At the PET-OMat-S (machine-learned potential) level, Mo substituting for Ir in L10 VIr (P4/mmm) (1 in 16) shows an energy of substitution of 1.35 eV.
At the MS-PBEl level, monoclinic Ga3Al2N3As2 (C2) shows a mean atomic volume of 15.1 Å3/atom.
At the HSE06 level, tetragonal MoFeO4Cl (P4/nmm) (remark: not the ground state; doubtful: the k-points may have missed a band edge, or a crossing of bands) shows a theoretical band gap of 2.98 eV.
According to HSE12s+SOC, trigonal Cu2YLaSi2(11-20) surface (P-3m1) (8.3 Å film) (remark: doubtful: the cells may differ in a second way, such as a distortion that only some of them made, so their differences needn't come from the stated change) has a density of states within about 0.2 eV of the Fermi energy of 0.232 states/eV per atom.